First-principles data

r2SCAN+rVV10 predicts that rhombohedral PbSnGe2Te4 (R3m) (temperature: 300) has a lattice thermal conductivity in its best direction at 300 K by the Boltzmann equation in r2SCAN of 1.16 W/(m K), a mean lattice thermal conductivity with one isotope of each element at 300 K by the Boltzmann equation in r2SCAN of 1.04 W/(m K), a share of the heat-carrying phonons' scattering that is by four-phonon collisions at 300 K by the Boltzmann equation in r2SCAN of 16.0 %, a free path beyond which half of the heat is carried at 300 K by the Boltzmann equation in r2SCAN of 4.8 nm, a lattice thermal conductivity along a at 300 K by the Boltzmann equation in r2SCAN of 1.16 W/(m K) and a lattice thermal conductivity along b at 300 K by the Boltzmann equation in r2SCAN of 1.16 W/(m K).

r2SCAN meta-GGA gives orthorhombic MgGa2GeN4 (Pmn21) (temperature: 300) a lattice thermal conductivity in its best direction at 300 K by the Boltzmann equation in r2SCAN of 96.45 W/(m K), a mean lattice thermal conductivity with one isotope of each element at 300 K by the Boltzmann equation in r2SCAN of 99.58 W/(m K), a share of the heat-carrying phonons' scattering that is by four-phonon collisions at 300 K by the Boltzmann equation in r2SCAN of 2.7 %, a free path beyond which half of the heat is carried at 300 K by the Boltzmann equation in r2SCAN of 450.2 nm, a lattice thermal conductivity along a at 300 K by the Boltzmann equation in r2SCAN of 91.84 W/(m K) and a lattice thermal conductivity along b at 300 K by the Boltzmann equation in r2SCAN of 89.20 W/(m K).

r2SCAN meta-GGA predicts that trigonal BaGeTeO6 (P312) has a lattice thermal conductivity in its best direction at 300 K by the Boltzmann equation in r2SCAN of 10.10 W/(m K).

r2SCAN meta-GGA predicts that orthorhombic Ga2AlN3 (Cmc21) has a lattice thermal conductivity in its best direction at 300 K by the Boltzmann equation in r2SCAN of 123.90 W/(m K) and a rise in the lattice thermal conductivity in r2SCAN at 300 K with one isotope of each element of 6.0 %.

r2SCAN+rVV10 gives monoclinic As2Se3 (C2/m) a lattice thermal conductivity in its best direction at 300 K by the Boltzmann equation in r2SCAN of 2.41 W/(m K).

r2SCAN+rVV10 gives HgInAlSe4 (I-4) a lattice thermal conductivity in its best direction at 300 K by the Boltzmann equation in r2SCAN of 1.77 W/(m K).

r2SCAN meta-GGA predicts that orthorhombic MgTe2 (Pnnm) (temperature: 300) has a lattice thermal conductivity in its best direction at 300 K by the Boltzmann equation in r2SCAN of 5.02 W/(m K), a mean lattice thermal conductivity with one isotope of each element at 300 K by the Boltzmann equation in r2SCAN of 3.60 W/(m K), a share of the heat-carrying phonons' scattering that is by four-phonon collisions at 300 K by the Boltzmann equation in r2SCAN of 16.1 %, a free path beyond which half of the heat is carried at 300 K by the Boltzmann equation in r2SCAN of 20.6 nm, a lattice thermal conductivity along a at 300 K by the Boltzmann equation in r2SCAN of 2.90 W/(m K) and a lattice thermal conductivity along b at 300 K by the Boltzmann equation in r2SCAN of 2.60 W/(m K).

r2SCAN meta-GGA gives orthorhombic LaHfSi4C2N5 (Cmc21) (temperature: 300) a lattice thermal conductivity in its best direction at 300 K by the Boltzmann equation in r2SCAN of 4.76 W/(m K), a mean lattice thermal conductivity with one isotope of each element at 300 K by the Boltzmann equation in r2SCAN of 4.53 W/(m K), a share of the heat-carrying phonons' scattering that is by four-phonon collisions at 300 K by the Boltzmann equation in r2SCAN of 10.2 %, a free path beyond which half of the heat is carried at 300 K by the Boltzmann equation in r2SCAN of 5.4 nm, a lattice thermal conductivity along a at 300 K by the Boltzmann equation in r2SCAN of 4.61 W/(m K) and a lattice thermal conductivity along b at 300 K by the Boltzmann equation in r2SCAN of 4.04 W/(m K).